DFT results

1. RbCaSbBr$_{6}$ [P$\bar{3}$1c]: HLE17 (remark: doubtful) CBM effective mass 7.27 m0
2. chalcopyrite zinc silicon phosphide [I$\bar{4}$2d], -2.4% biaxial strain parallel to (110): N12 CBM effective mass 0.35 m0 [experiment: unstrained ZnSiP2 (I-42d): electron mass 0.11 m_e (300 K, Hall effect)]
3. cadmium indium sulfide [R$\bar{3}$m], using the CdBi$_{2}$S$_{4}$ cell parameters: HSE06+D3 CBM effective mass 0.38 m0 [experiment: unstrained CdIn2S4 (phase not stated): electron mass 0.19 m_e (70 to 500 K, Hall and Seebeck effects)]
4. WSI$_{4}$ [P$\bar{1}$]: r²SCAN+D3(BJ) (remark: doubtful) CBM effective mass 1.91 m0
5. Mg2NaAlSe4 [I-42m]: r²SCAN CBM effective mass 0.23 m0
6. ordered In$_{0.25}$Ga$_{0.75}$P [P$\bar{4}$m2], using the InAl$_{3}$P$_{4}$ cell parameters: r²SCAN (remark: doubtful) CBM effective mass 0.20 m0
7. PN$_{2}$F$_{5}$ [P1]: rev-vdW-DF2 (remark: doubtful) CBM effective mass 3.14 m0
8. PbGe$_{2}$Cl$_{6}$ [C2/m], uniaxially strained by -3% along [100], zero transverse strain: optB88-vdW CBM effective mass 0.50 m0
9. Li$_{5}$AsO$_{5}$ [C2/m]: GGA-PBEsol CBM effective mass 0.60 m0
10. YSc$_{3}$In$_{2}$N$_{6}$ [Amm2], -1.2% biaxial strain parallel to (001): r²SCAN (remark: doubtful) CBM effective mass 0.41 m0
11. SnSi3Sb4S4 [P1]: rev-vdW-DF2 CBM effective mass 0.28 m0
12. strontium molybdate [I4$_{1}$/a], under 16 GPa: DFT-LDA (remark: doubtful) CBM effective mass 3.25 m0
13. Sr$_{2}$IrH$_{5}$ [I4mm]: DFT-LDA CBM effective mass 0.58 m0
14. strontium peroxide [C2/c], shear strain of +0.75% between the [010] and [001] directions: r²SCAN (remark: doubtful: the differences between the cells may be largely numerical noise or rounding) CBM effective mass 1.05 m0
15. Cd2Mg8Se3STe6 [Pm]: GGA-PBEsol CBM effective mass 0.16 m0
16. Ba$_{3}$Pb$_{5}$O$_{8}$ [I4mm]: DFT-LDA (remark: doubtful: it relaxed to a cell whose proportions differ from the given one's by over 8%) CBM effective mass 0.85 m0
17. Li4Sr4Bi3Sb [I4mm]: r²SCAN (remark: doubtful) CBM effective mass 0.53 m0
18. sulfur [P3$_{2}$21], under 1 GPa: HSE06+D3 CBM effective mass 0.77 m0
19. C$_{2}$N$_{2}$S [Pbca], +3% biaxial strain parallel to (100): r²SCAN+D3(BJ) CBM effective mass 1.73 m0
20. Cs$_{2}$Rb$_{2}$AuBr$_{2}$Cl [P2/m]: GGA-PBEsol (remark: doubtful) CBM effective mass 0.63 m0
21. LaInOSe$_{2}$ [P4/nmm]: GGA-PBEsol CBM effective mass 1.08 m0
22. LiNbO3-type zinc metagermanate [R3c], under 4.5 GPa: r²SCAN CBM effective mass 0.26 m0
23. BaAg$_{2}$GeS$_{3}$Se [P2$_{1}$]: r²SCAN CBM effective mass 0.27 m0
24. ordered SnS$_{1.5}$Se$_{0.5}$ [C2/m], +2% biaxial strain parallel to (001): r²SCAN+D3(BJ) CBM effective mass 0.43 m0